| Crystal | Symmetry | Method | Density of states at the Fermi energy [per eV per atom] |
|---|---|---|---|
| Hf4Ti2In3 | C2/m, No. 12 | DFT-r2SCAN | 0.75 |
| La3YBi3 | P213, No. 198 | r2SCAN+rVV10 | 0.57 |
| Sn6SbAs2Te3 | C2/m, No. 12 | r2SCAN+rVV10 | 0.53 |
| Ag14AuAl | Amm2, No. 38 | DFT-r2SCAN | 0.25 |
| Ti2Nb | Pmmn, No. 59 | DFT-r2SCAN | 0.92 |
| Ba2Ge3 | Cmcm, No. 63 | DFT-r2SCAN | 0.56 |
| Sc2SbS | R-3m, No. 166 | DFT-r2SCAN | 0.47 |
| CaFeRhAs2 | I-4m2, No. 119 | DFT-r2SCAN | 0.69 |
| HfFe2Si2 | Pbcm, No. 57 | DFT-r2SCAN | 0.49 |
| Ba2GaSn2 | C2/m, No. 12 | DFT-r2SCAN | 0.32 |
| AgAu4Zn2Al | R-3m | DFT-r2SCAN | 0.24 |
| rock-salt CeO | - | r2SCAN+U | 0.47 |
| Cr2TaS6 | C2/m, No. 12 | r2SCAN+rVV10 | 0.30 |
| Na3PaZr2Se6 | P-1, No. 2 | DFT-r2SCAN | 0.24 |
| LaPd2Sb | R-3m, No. 166 | DFT-r2SCAN | 0.35 |
| YPt2B | P6222, No. 180 | DFT-r2SCAN | 0.20 |